Simulation summary

MoReS4 (P-6m2), at 1 GPa by optB86b-vdW → density of electronic states g(E) within roughly 0.2 eV on either side of the Fermi level 0.578 states/eV per atom, near-EF spin polarization 15.67 %, largest local magnetic moment (spin contribution) 0.372 μB
CoNiCu2 (P3m1) by DFT (r2SCAN) → density of electronic states g(E) within roughly 0.2 eV on either side of the Fermi level 0.538 states/eV per atom, near-EF spin polarization -41.59 %, largest local magnetic moment (spin contribution) 1.852 μB
hexagonal N₂WZr (P6̄m2) by DFT (PBE) → density of electronic states g(E) within roughly 0.2 eV on either side of the Fermi level 0.146 states/eV per atom, ⟨vF⟩ 2.824 10⁵ m/s
tetragonal PtRhW₆ (P4/mmm), (001) biaxial strain, ε = +2% by DFT-LDA → density of electronic states g(E) within roughly 0.2 eV on either side of the Fermi level 0.933 states/eV per atom
1T-platinum ditelluride, -1.5% (101̄0) biaxial strain, out-of-plane dimension fixed by DFT (PBE) → density of electronic states g(E) within roughly 0.2 eV on either side of the Fermi level 0.419 states/eV per atom, ⟨vF⟩ 5.516 10⁵ m/s, strain-induced change in total energy 4.476 meV per atom, half-trace of the in-plane stress tensor (compression negative) -1.848 GPa
monoclinic Al₄CoNi₃ (Pm) by DFT (PBE) → density of electronic states g(E) within roughly 0.2 eV on either side of the Fermi level 0.435 states/eV per atom
cubic C₄SiTa₃ (P4̄3m), shear strain of +2.25% between the [001] and [110] directions by MS2 → density of electronic states g(E) within roughly 0.2 eV on either side of the Fermi level 0.518 states/eV per atom
hcp cadmium metal by DFT (r2SCAN) → density of electronic states g(E) within roughly 0.2 eV on either side of the Fermi level 0.215 states/eV per atom, ⟨vF⟩ 13.80 10⁵ m/s
rhombohedral Al₄C₂Ge (R3m), pressurized to 8 GPa by revTPSS → density of electronic states g(E) within roughly 0.2 eV on either side of the Fermi level 0.269 states/eV per atom
NiAs-type CrTe (P63/mmc) by BLYP → density of electronic states g(E) within roughly 0.2 eV on either side of the Fermi level 0.737 states/eV per atom, near-EF spin polarization 36.01 %, largest local magnetic moment (spin contribution) 3.208 μB; vs expt.: ordered moment = 2.45 μB (NiAs type, for Cr)
Cd3SiTe (Pmmm) by DFT-LDA (remark: doubtful) → density of electronic states g(E) within roughly 0.2 eV on either side of the Fermi level 0.289 states/eV per atom
trigonal Au₂NaNi₂P₄ (P3̄m1) by DFT (PBEsol) (remark: doubtful) → density of electronic states g(E) within roughly 0.2 eV on either side of the Fermi level 0.514 states/eV per atom
NbNi3 (Pmmn) by DFT (r2SCAN) → density of electronic states g(E) within roughly 0.2 eV on either side of the Fermi level 0.622 states/eV per atom
HfMoCN (P3m1) by DFT (PBE) → density of electronic states g(E) within roughly 0.2 eV on either side of the Fermi level 0.351 states/eV per atom, ⟨vF⟩ 3.973 10⁵ m/s
α-Sr2CrO4 (I4/mmm) by vdW-DF-cx → density of electronic states g(E) within roughly 0.2 eV on either side of the Fermi level 0.371 states/eV per atom, near-EF spin polarization 89.70 %, largest local magnetic moment (spin contribution) 1.733 μB
tetragonal lithium zinc antimonide (P4/nmm), (100) biaxial strain, ε = +1.5% by rev-vdW-DF2 (remark: doubtful) → density of electronic states g(E) within roughly 0.2 eV on either side of the Fermi level 0.082 states/eV per atom